Crystal; Symmetry; Theory; Total energy with respect to the P3121 structure [meV per atom]
rutile-type ZrO2; P42/mnm; MACE-MPA-0 (machine-learned potential); -278.7